Formula	Case	Method	Remark	Result
clean Mo(110)	MoF6 adsorbed on a full inhibitor layer of butanal (bound by butanal → C4H7O* + ½ H2; 5.9 per nm²), less one molecule per cell,, 1.54 nm² cell	r2SCAN+rVV10	it binds more strongly between the inhibitors; the adsorbed precursor is ionized, so this holds only at about one per cell	shortest distance from the molecule's F to an inhibitor's H 2.26 Å; height of the precursor's Mo above the undisturbed layer's top heavy atom 1.1 Å; net Bader charge of the adsorbed molecule -0.82 e
clean Co(0001)	reaction MoO2Cl2 → MoOCl2* + O* at a full inhibitor layer of butylphosphonic acid (bound by BuPO3H2 → PC4H10O3* + ½ H2; 5.4 per nm²), less one molecule per cell,, 1.47 nm² cell, gas at 10 Pa	transition-state theory on optB88-vdW//r2SCAN+rVV10	not checked against measurements; from a constrained structure, not a true saddle; the inhibitors move aside, over an unknown barrier; the product can fall back, so it assumes a further step that takes 1 s; the top may be a constrained point on the way into the layer; with estimated vibrations	log10 of the net rate per site in s⁻¹, ignoring competing reactions (250 °C) -6.7; log10 of the net rate per site in s⁻¹, ignoring competing reactions (400 °C) -8.2; log10 of the net rate per site in s⁻¹, ignoring competing reactions (550 °C) -9.1
aminated monoclinic HfO2(001), with 3.8 bridging NH2 and 3.8 bridging OH per nm²	reaction N-H* + RuO4 → N-RuO3(OH)* (with one of the surface's N pulled off it and onto the Ru in the product's settled form), 1.06 nm² cell	rev-vdW-DF2//r2SCAN+rVV10	r2SCAN+rVV10 missed its lab check on barriers; includes a rearrangement of the surface; the slab has a lower form	activation barrier (from the adsorbed state) 1.58 eV
clean TiN(100) surface	tricarbonyl(trimethylenemethane)ruthenium adsorbed on a full inhibitor layer of trimethoxy(phenyl)silane (bound by SiPh(OMe)3 → SiC8H11O2* + CH3O*; 1.1 per nm²), 1.78 nm² cell	r2SCAN+rVV10	the adsorbed precursor has a lower state, perhaps behind a barrier	shortest distance from the molecule's O to the surface's Ti 2.34 Å; height of the precursor's Ru above the undisturbed layer's top heavy atom 0.3 Å; net Bader charge of the adsorbed molecule -0.35 e
bare W(110)	reaction Hf(NMe2)4 → C8H23HfN4* + H* (by C-H scission; Hf(NMe2)4 = tetrakis(dimethylamido)hafnium) at a full inhibitor layer of (3-aminopropyl)triethoxysilane (bound by APTES → SiC7H18NO2* + C2H5O*; 1.3 per nm²), less one molecule per cell,, 1.48 nm² cell	rev-vdW-DF2//r2SCAN+rVV10	not checked against measurements	reaction energy (from the separated reactants to the adsorbed products) -2.65 eV
native cobalt oxide, modelled as wurtzite CoO(0001) with 5.7 bridging OH/nm²	reaction O-H* + HfCl4 → O-HfCl3* + HCl at a full inhibitor layer of butylphosphonic acid (bound by BuPO3H2 → PC4H10O3* + H*; 2.8 per nm²), less one molecule per cell,, 1.40 nm² cell	r2SCAN+rVV10	not checked against measurements; from a constrained structure, not a true saddle	transition-state energy (relative to the separated reactants) -1.34 eV; activation barrier (from the adsorbed state) 1.74 eV; shift of the transition-state energy by the inhibitor (inhibited less uninhibited surface, each at its best site) 1.18 eV
clean Pt(111)	reaction Ru(cymene)(chd) → Ru(chd)* + cymene* (Ru(cymene)(chd) = (1,3-cyclohexadiene)(p-cymene)ruthenium), 1.07 nm² cell	r2SCAN+rVV10	this method missed its lab check on barriers; crowded by its periodic images; from a constrained structure, not a true saddle; its electronic state is in doubt; the adsorbed molecule has a nearly broken bond	activation barrier (from the adsorbed state) 0.59 eV
disordered RuO2 on Ru(0001) with an OH density of 3.8 nm⁻² (ruthenium native-oxide model)	reaction C5H7O2* + H* → Hacac at a full inhibitor layer of acetylacetone (enol) (bound by Hacac + OH* → C5H7O2* + H2O; 2.5 per nm²), 1.57 nm² cell	optB88-vdW//r2SCAN+rVV10	r2SCAN+rVV10 missed its lab check on layers' densities and losses; its electronic state is in doubt; one patch of a glass that a learned potential made; other bonds change too	reaction energy (to the adsorbed products) 1.81 eV; reaction energy (to the separated products) 2.97 eV; desorption energy of the gaseous product 1.16 eV
Si(100)-(2×1), with one H on each dimer atom, carrying the product of Mo(cht)(CO)3 → Mo(cht)(CO)2* + CO	reaction Mo(cht)(CO)2* + H2 → MoH(CO)2(cht·H)* (and then MoC9H10O2 leaves to the gas), 1.18 nm² cell, gas at 10 Pa	transition-state theory on HSE06-D3(BJ)//r2SCAN+rVV10	not checked against measurements; with estimated vibrations	Arrhenius activation energy of the reaction from the adsorbed state (250 °C) 1.26 eV; log10 of the rate constant of the reaction from the adsorbed state in s⁻¹ (250 °C) -1.1; log10 of the reverse rate constant in s⁻¹ (250 °C) 8.3; log10 of the reaction probability per collision (250 °C) -13.5
clean Cu(111)	HfCl4 adsorbed on a full inhibitor layer of benzoic acid (bound by PhCOOH → C7H5O2* + ½ H2; 5.4 per nm²), 1.48 nm² cell	r2SCAN+rVV10	not checked against measurements	molecular adsorption energy (negative if bound) -0.39 eV
OH-terminated amorphous Al2O3 (7.2 OH nm⁻²)	MoCl5 adsorbed on a full inhibitor layer of octylphosphonic acid (bound by OctPO3H2 → OctPO3H2*; 4.5 per nm²), less one molecule per cell,, 1.11 nm² cell	optB88-vdW//r2SCAN+rVV10	not checked against measurements; one patch of a glass that a learned potential made; the reference layer relaxed to a lower form; the slab has a lower form	molecular adsorption energy (negative if bound) -1.27 eV
clean Ru(0001)	H2 adsorbed on a full inhibitor layer of pivalic acid (bound by tBuCOOH → C5H9O2* + ½ H2; 3.8 per nm²), 1.57 nm² cell	optB88-vdW//r2SCAN+rVV10	r2SCAN+rVV10 missed its lab check on layers' densities and losses; a bond of the adsorbed molecule is much longer than in the gas	molecular adsorption energy (negative if bound) -0.41 eV
monoclinic ZrO2(-111), hydroxylated (4.5 bridging OH per nm²)	reaction O-H* + MoO2Cl2 → O-MoO2Cl* + HCl at a full inhibitor layer of (dimethylamino)trimethylsilane (bound by SiMe3(NMe2) + H* → SiC3H9* + C2H7N; 3.0 per nm²), 1.33 nm² cell, gas at 10 Pa	transition-state theory on optB88-vdW//r2SCAN+rVV10	not checked against measurements; from a constrained structure, not a true saddle; the top may be a constrained point on the way into the layer; with estimated vibrations	log10 of the rate constant of the reaction from the adsorbed state in s⁻¹ (400 °C) 2.0
dehydrated a-SiO2 (1.4 free OH nm⁻², strained and exposed Si)	reaction [C2H6N]* + Ru(tmm)(CO)3 → [C2H6N]Ru(tmm)(CO)2* + CO (Ru(tmm)(CO)3 = tricarbonyl(trimethylenemethane)ruthenium) at a full inhibitor layer of (dimethylamino)trimethylsilane (bound by SiMe3(NMe2) → SiC3H9* + C2H6N*; 0.7 per nm²), 1.45 nm² cell	rev-vdW-DF2//r2SCAN+rVV10	not checked against measurements; one patch of a glass that a learned potential made; the slab has a lower form	reaction energy (from the separated reactants to the adsorbed products) 1.33 eV; reaction energy (from the separated reactants to the separated products) 1.49 eV
a-Si3N4 slab terminated by NH2 (4.3 nm⁻²) and NH (4.3 nm⁻²)	tetrakis(dimethylamido)hafnium adsorbed on a full inhibitor layer of octylphosphonic acid (bound by OctPO3H2 + NH2* → PC8H18O3* + NH3; 4.3 per nm²), 1.16 nm² cell	transition-state theory on optB88-vdW//r2SCAN+rVV10	not checked against measurements; one patch of a glass that a learned potential made; the slab has a lower form; with estimated vibrations	log10 of the rate constant of molecular desorption in s⁻¹ (150 °C) 10.2; log10 of the rate constant of molecular desorption in s⁻¹ (250 °C) 11.9; log10 of the rate constant of molecular desorption in s⁻¹ (350 °C) 13.0
Cl-terminated Si0.5Ge0.5(100)-(2×1) (one Cl per dimer atom)	reaction Cl* + PH2(tBu) → PH(tBu)* + HCl (PH2(tBu) = (tert-butyl)phosphine), 1.22 nm² cell	r2SCAN+rVV10	not checked against measurements; one random arrangement of the alloy; the gaseous product is hardly bound there	reaction energy (from the separated reactants to the adsorbed products) 0.38 eV